Simulation summary

As2TeSeCl2 in P-1, #2
functional: rVV10
remark: doubtful: the cell and its end members may not have kept one structure
ΔH_mix relative to AsSeCl (C2/m) and AsTeCl (C2/m): 5.296 meV atom⁻¹